The (01-12) surface of MgZr2 (R-3m) (ending in half a plane of Mg over Zr) was studied in DFT-r2SCAN, where its tensile surface stress averaged over directions equals 0.7 N/m.
Interstitial H in Al4CO4 (Cmc21) was studied in DD-RSH-CAM, where its transition level above valence band (+1/-1) equals 4.66 eV and its transition level below conduction band (+1/-1) equals 2.06 eV.
Within DFT-r2SCAN, CuBa<sub>2</sub>Si<sub>2</sub>O<sub>7</sub>(001) surface (#113) (2 Ba termination above 2 O) is found to have a moment within spheres of topmost atoms (Cu) of 0.68 μB.
P on S's site in I-Cu2WS4 (I-42m) (in the growth that favours it most) was studied in r2SCAN+rVV10 with HSE06 band edges, where its formation energy with Fermi level in mid gap equals 2.24 eV.